Formula & Space group & Theory & Result \\
\hline
KOsO3 & R-3 & HSE06 & calculated direct band gap 2.21 eV \\
ordered K0.5Na0.5NiO2 & C2/m & HSE06 & calculated direct band gap 2.73 eV; ρ_calc 4.71 g/cm^3; decomposition energy ΔE_d (compound minus competing phases) 53 meV per atom \\